the aqueous cleavage of the Si-Si bond of SiH2(OH)-SiH2OH (a cluster model of silicon) by HF2⁻, 3 further explicit waters, etchant at 1 mol/L, associative path
functional: ωB97M-V/C-PCM//B3LYP-D4
remark: this method missed its lab check; the change with temperature is unreliable
log10 of the Eyring rate per bond in s⁻¹ (80 °C, 1 mol/L of etchant): 1.9

aqueous-phase attack of the H2F3⁻ ion that cleaves the Si–N bond of Si(OH)3-NH2 (a cluster representing silicon nitride), 3 additional explicit water molecules, 1 M etchant, associative mechanism
functional: DLPNO-CCSD(T)/CBS//B3LYP-D4 plus ωB97M-V/SMD solvation
remark: this method missed its lab check; the change with temperature is unreliable; ωB97M-V's Si-N barriers are far below those from measured etch rates
log10 of the Eyring rate per bond in s⁻¹ (80 °C, 1 mol/L of etchant): 7.7